Within PBEsol+DMFT, a neutral tellurium vacancy (Vac<sub>Te</sub>) (site 1 of 4) in HfZr<sub>2</sub>VTe<sub>8</sub> in P2/m, no. 10 (24 atoms per supercell) is found to have a largest screened d-shell local moment in the paramagnetic phase of 2.427 Bohr magnetons and a largest instantaneous d-shell magnetic moment of 2.803 Bohr magnetons.
Rb<sub>4</sub>Zn<sub>2</sub>PbSn in Amm2, no. 38 was studied in PBEsol, where its a equals 6.649 Å, its lattice constant b equals 11.31 Å and its c lattice constant equals 8.217 Å.
Within BEEF-vdW, the ordered Ba<sub>2.5</sub>Ca<sub>0.5</sub>Mg<sub>2</sub> (101) surface in P4/mmm, no. 123 (thickness t = 16.7 Å) (remark: doubtful: it includes the strain energy of another functional's geometry) is found to have a surface energy γ of 0.51 J/m^2.
Within r2SCAN, the LaPtBN (100) surface in P4/nmm, no. 129 (thickness t = 9.5 Å) (remark: doubtful) is found to have an average DOS within approximately ±0.2 eV of the Fermi level of 0.398 states/eV per atom.
Within vdW-DF3-opt1, the LaPd<sub>2</sub>Ga (10-10) surface in P6<sub>3</sub>/mmc, no. 194 (thickness t = 3.8 Å) is found to have an average DOS within approximately ±0.2 eV of the Fermi level of 0.778 states/eV per atom.
Au<sub>3</sub>Al<sub>2</sub> in R-3m, no. 166 was studied in SOGGA, where its average DOS within approximately ±0.4 eV of the Fermi level equals 0.334 states/eV per atom.
Neutral antisite aluminum on the antimony sublattice (Al<sub>Sb</sub>) (site 3 of 3) in Ga<sub>6</sub>AlAsSb<sub>6</sub> in Imm2, no. 44 (28 atoms per supercell) was studied in PBEsol, where its calculated HOMO-LUMO gap equals 0.000 eV.
Within r2SCAN, a cobalt-on-rhodium substitution (Co<sub>Rh</sub>) in Ir<sub>2</sub>Rh in Immm, no. 71 (site fraction 1/9) is found to have an average DOS within approximately ±0.4 eV of the Fermi level of 0.994 states/eV per atom, a spin polarisation in the vicinity of the Fermi level of 4.35 % and a maximum local spin moment of 1.946 Bohr magnetons.
Within r2SCAN+D3(BJ)-ATM, the VAlF<sub>5</sub> (001) surface in Immm, no. 71 (thickness t = 3.8 Å) is found to have a maximum local spin moment of 2.505 Bohr magnetons.
A thin film exposing the (11-20) face of PtPd<sub>2</sub>Te<sub>6</sub> (film thickness ca. 10 Å, Miller–Bravais indices {10-10} in the hexagonal parent, S substitution at the outermost Te positions) was studied in PBEsol, where its work function φ equals 5.52 eV.
indium arsenide (InAs) in P4<sub>2</sub>/mnm, no. 136 was studied in HSE06, where its calculated widest band gap in the vicinity of the Fermi level equals 0.481 eV and its calculated HOMO-LUMO gap equals 0.481 eV. When InAs (phase not stated) is measured, the band gap is 0.36 eV (300 K, thermal band gap).
An antimony-on-sulfur substitution (Sb<sub>S</sub>) (site 3 of 4) in Cd<sub>6</sub>ZnS<sub>4</sub>Se<sub>3</sub> in R3m, no. 160 (site fraction 1/12) was studied in r2SCAN, where its a equals 4.186 Å, its c lattice constant equals 72.97 Å, its average distance from the dopant site to its 4 nearest neighbors equals 2.764 Å and its relative change in volume per atom equals 1.593 %.